DFT results

Crystal	Symmetry	Method	Result
KLuTi2O6	R3	r2SCAN+U	ρ_calc 5.45 g/cm3; formation energy with respect to competing phases 54 meV atom⁻¹
monoclinic LaBiOS2	-	r2SCAN+rVV10	ρ_calc 6.22 g/cm3; formation energy with respect to competing phases -6 meV atom⁻¹; atomization energy per atom 5.14 eV/atom
Na3TcO4	Pmn2_1	DFT (r2SCAN)	ρ_calc 3.36 g/cm3; atomization energy per atom 4.36 eV/atom
Mn3TiO6	R3	r2SCAN+U	ρ_calc 5.00 g/cm3; formation energy with respect to competing phases 88 meV atom⁻¹
HgFeO3	R-3c	DFT (r2SCAN)	ρ_calc 9.31 g/cm3; formation energy with respect to competing phases 108 meV atom⁻¹; atomization energy per atom 3.63 eV/atom; density of states at the Fermi level 0.11 per eV per atom
Ba2NiAs2	Ibam	DFT (r2SCAN)	ρ_calc 5.51 g/cm3; atomization energy per atom 3.85 eV/atom; density of states at the Fermi level 0.72 per eV per atom
Ti2CoB2	P4/mbm	DFT (r2SCAN)	ρ_calc 5.63 g/cm3; formation energy with respect to competing phases 45 meV atom⁻¹; atomization energy per atom 6.08 eV/atom; density of states at the Fermi level 0.39 per eV per atom
Ba3CuTaN4	P4/nmm	DFT (r2SCAN)	ρ_calc 6.70 g/cm3; formation energy with respect to competing phases 184 meV atom⁻¹; atomization energy per atom 4.98 eV/atom; density of states at the Fermi level 0.31 per eV per atom
Cs2AgWCl6	Fm-3m	r2SCAN+rVV10	ρ_calc 4.69 g/cm3; formation energy with respect to competing phases 69 meV atom⁻¹; atomization energy per atom 3.63 eV/atom
Fe2VGa	Fm-3m	DFT (r2SCAN)	ρ_calc 7.93 g/cm3; formation energy with respect to competing phases 16 meV atom⁻¹; atomization energy per atom 4.37 eV/atom; density of states at the Fermi level 0.35 per eV per atom
NaMn2Pd4O12	P2/m	r2SCAN+U	ρ_calc 4.73 g/cm3; formation energy with respect to competing phases 49 meV atom⁻¹
La2Co3	P-3m1	DFT (PBE)	ρ_calc 6.45 g/cm3; formation energy with respect to competing phases 44 meV atom⁻¹; atomization energy per atom 4.75 eV/atom; density of states at the Fermi level 1.44 per eV per atom
Ge4P3H7	R3	DFT (r2SCAN)	ρ_calc 2.55 g/cm3; formation energy with respect to competing phases 84 meV atom⁻¹; atomization energy per atom 2.94 eV/atom
YRhTe	P6_3mc	r2SCAN+rVV10	ρ_calc 8.20 g/cm3; atomization energy per atom 5.36 eV/atom; density of states at the Fermi level 0.135 per eV per atom
BePO2F3	I2_12_12_1	DFT (PBE)	ρ_calc 1.75 g/cm3; atomization energy per atom 5.12 eV/atom
barium nickel fluoride (BaNiF4)	Cmc2_1	DFT (r2SCAN)	ρ_calc 5.21 g/cm3; formation energy with respect to competing phases 0 meV atom⁻¹; atomization energy per atom 4.94 eV/atom